Task: estimate the HSE06@PBE result for a sheet of GaN.
Answer: VBM depth below vacuum 6.21 eV

Q: What does HSE06@PBE give for MgCdSSe in R3m?
A: The computed minimum vertical band gap is 2.609 eV.

Task: estimate the DFT-PBE result for L12 TiPt3 (remark: doubtful).
Answer: DOS within ~0.2 eV of E_F 0.371 states/eV per atom

Q: What does rVV10 give for GeSc2Te4 in R3m?
A: The DOS within ~0.2 eV of E_F is 0.211 states/eV per atom.

Q: What does DFT-PBE give for MgPb2SSe2 in P-3m1?
A: The average volume per atom is 26.0 Å³/atom.

Q: What does DFT-PBEsol give for Ti2CGe MAX phase in P6_3/mmc (uniaxial strain ε = -1.5% along [0001])?
A: The strain energy per atom is 2.765 meV atom⁻¹ and the σ (uniaxial, tension positive) is -3.976 GPa.

Experiment gives NaI (Fm-3m) a band gap of 5.8 eV.
Task: estimate the PBEsol0 result for NaI in Fm-3m.
Answer: computed VBM–CBM gap 5.25 eV

Task: estimate the PET-OMat-S (machine-learned potential) result for Li2Zn4PtNi in R-3m.
Answer: shear modulus (VRH average) 32.26 GPa, aggregate Young's modulus Y (VRH) 86.98 GPa, c11 166.6 GPa, c12 67.75 GPa, c13 49.74 GPa and c33 191.6 GPa

Task: estimate the PET-OMat-S (machine-learned potential) result for MoV3Se8 in C2/m (ε_biax = -1.6% in the (001) plane).
Answer: average volume per atom 19.0 Å³/atom

Q: What does vdW-DF-cx give for Sr3SiSe in P3m1?
A: The formation enthalpy is -0.93 eV atom⁻¹.

Q: What does DFT-PBE give for chalcopyrite CuGaTe2 (uniaxial strain ε = +0.75% along [001])?
A: The average volume per atom is 28.3 Å³/atom.

Experimentally, unstrained SrLaGaO4 (tetragonal, I4/mmm) has a static permittivity of 22 (approximate).
Q: What does DFT-PBEsol give for SrLaGaO4 in I4mm (ε_biax = -1.5% in the (100) plane)?
A: The static k value is 29.0.

Task: estimate the PET-MAD-S 1.6 (machine-learned potential) result for HfZr2TiO8 in Pm (uniaxial strain ε = +0.5% along [001]).
Answer: strain energy per atom 0.052 meV atom⁻¹ and σ (uniaxial, tension positive) 0.177 GPa

Task: estimate the PET-OMat-S (machine-learned potential) result for La2Al3In in Pmm2 (remark: without LO-TO splitting).
Answer: ω_max(Γ) 313 1/cm

Task: estimate the DFT-PBE result for YLuV2O8 in I-4m2 (ε_biax = +1% in the (001) plane).
Answer: average volume per atom 13.4 Å³/atom

Q: What does DFT (LDA) give for AlB5P6 in Amm2?
A: The DOS within ~0.4 eV of E_F is 0.067 states/eV per atom.